PBEsol gives La2CrNiO6 [R-3] a density of states within about 0.2 eV of the Fermi energy of 0.583 states/eV per atom, a spin polarization P close to the Fermi level of 99.94 % and a largest local spin magnetic moment μ_spin of 1.758 Bohr magnetons.
In the lab, Pt3Fe (Pm-3m) shows an ordered moment of 3.3 μB (for Fe). PBEsol gives L12 Pt3Fe [Pm-3m] a density of states within about 0.2 eV of the Fermi energy of 1.155 states/eV per atom, a Fermi velocity averaged over the Fermi surface of 3.146 10⁵ m/s, a spin polarization P close to the Fermi level of -38.38 % and a largest local spin magnetic moment μ_spin of 3.197 Bohr magnetons.
PBEsol predicts that VPbS2 [P63/mmc] (remark: doubtful) has a density of states within about 0.2 eV of the Fermi energy of 0.353 states/eV per atom.
MS2 predicts that ordered Zr0.5Ti0.5N [P-3m1] (on the lattice of ZrMoN2) has a density of states within about 0.2 eV of the Fermi energy of 0.498 states/eV per atom and a Fermi velocity averaged over the Fermi surface of 3.782 10⁵ m/s.